crystal; case; method; remark; ¹¹⁵In quadrupolar coupling constant C_Q [MHz]
amorphous InGaZnO4; "In atom (bonded to 6 O; 2.90 Å from the defect) at interstitial H (charge -1; as a hydroxyl; nearest metals Zn at 2.4 Å, Ga at 2.7 Å, In at 2.8 Å, In at 2.9 Å and Zn at 3.3 Å)"; LAK on r2SCAN geometries; "such values missed their lab check, which had only other elements; a learned potential made the glass; metals trap two of the electrons, and in HSE06 such forms are almost never as stable as charge +1; includes a lasting rearrangement of the glass"; 217